DFT results

According to r2SCAN, P substituting for Al at the Σ5 (210)[001] symmetric tilt grain boundary in L12 Al3Sc (substituting on the most open Al site, one solute atom per 1.12 nm²) (remark: not checked against measurements) has a segregation energy from a substitutional site in bulk Al3Sc (negative if bound) of -0.48 eV.